rock salt GaN with Li on 4.17% of the cation sites and Ti on 8.33% of the cation sites, stress-free, one quasi-random Ga42Ti4Li2N48 cell
functional: r²SCAN+rVV10
mean Bader charge on Ga atoms: 1.75 e
mean Bader charge on Li atoms: 0.89 e
mean Bader charge on Ti atoms: 2.11 e
mean Bader charge on N atoms: -1.75 e